We ran PBEsol ΔSCF on r2SCAN+rVV10 geometries on a C atom (in C8H11O2Si; bonded to 3 H and O; one of 2 alike) of the adsorbed product of the step O-H* + SiPh(OMe)3 → O-SiPh(OMe)2* + MeOH on silanol-terminated SiO₂ (α-cristobalite, (101) face) with 4.9 single ≡Si–OH sites per nm² (coverage 0.61 × 10¹⁴ cm⁻²) (remark: its lab check passed, but had no case like this; the product may have lower forms) and found that its C 1s binding energy (referenced to the vacuum level of the adsorbate-free surface, calibrated to one measured line) is 292.10 eV.